First-principles data

r2SCANh predicts that Mn3ClF5 [Cm] has a computed bandgap energy of 4.0 eV.
r2SCAN predicts that Y₄ZrRuRhN [I4mm] has a computed bandgap energy of 0.0 eV.
HSE06 predicts that Zn₂SnAs₂I₂ [P4̄m2] has a computed bandgap energy of 1.7 eV.
HSE06 predicts that BiCuTeSe [R3m] has a computed bandgap energy of 0.8 eV.
r2SCAN predicts that Ti₂NbRe [F4̄3m] has a computed bandgap energy of 0.0 eV.
HSE06 predicts that ZrS₂ [P3̄m1] has a computed bandgap energy of 1.5 eV. When ZrS2 (P-3m1) is measured, the band gap is 1.7 eV.
HSE06 gives Hg₃Ge₁₈O₆N₂₀ [P6̄] a computed bandgap energy of 0.0 eV.
r2SCAN+rVV10 predicts that CsNaSn₂Sb₂ [R3̄m] has a computed bandgap energy of 0.3 eV.
HSE06 gives CaPb₄Se₅ [P4/nmm] a computed bandgap energy of 1.0 eV.
r2SCAN gives GaZr₂SbO₈ [Immm] a computed bandgap energy of 2.5 eV.
G0W0 with spin-orbit coupling gives MoS₂ [R3̄m] a computed bandgap energy of 1.4 eV.
DD-r2SCANH with spin-orbit coupling predicts that half-Heusler FeTiTe has a computed bandgap energy of 1.6 eV.
HSE06 predicts that LuSc₅Au₆Sb₈ [P1] has a computed bandgap energy of 0.8 eV.
HSE06 gives LuSi₃O [P3̄m1] a computed bandgap energy of 1.4 eV.
G0W0 with spin-orbit coupling predicts that Be₄TeSe₃ [P4̄3m] has a computed bandgap energy of 3.3 eV.
HSE06+D3 gives KPbLaSn₂Te₅ [R3m] a computed bandgap energy of 0.7 eV.